DFT results

alpha-Ga2O3 (space group R-3c); DD-RSH-CAM with spin-orbit coupling; theoretical DD-RSH-CAM minimum direct gap minus fundamental gap 0.21 eV
chalcopyrite CaGeN2; DD-RSH-CAM with spin-orbit coupling; theoretical DD-RSH-CAM minimum direct gap minus fundamental gap 0.00 eV
NbZrBaRbO6 (space group R-3m); DD-RSH-CAM with spin-orbit coupling; theoretical DD-RSH-CAM minimum direct gap minus fundamental gap 0.00 eV
CaSnP2O8 (space group C2/m); DD-RSH-CAM with spin-orbit coupling; theoretical DD-RSH-CAM minimum direct gap minus fundamental gap 0.20 eV
ordered Ba0.5Sr0.5O (space group R-3m); DD-RSH-CAM with spin-orbit coupling; theoretical DD-RSH-CAM minimum direct gap minus fundamental gap 0.00 eV